Calculated properties

| Crystal | Functional | Remark | Ea from the adsorbed reactant [eV] |
|---|---|---|---|
| reaction MoO(Cp)* → MoO* + (Cp)* on Mo(111) | r²SCAN+rVV10//rev-vdW-DF2 | the same calculation in rev-vdW-DF2 missed its lab check | 0.56 |
| decomposition of adsorbed CNH2 to adsorbed NH2 and adsorbed atomic carbon on the Ru(0001) surface | rev-vdW-DF2 | this method missed its lab check | 1.39 |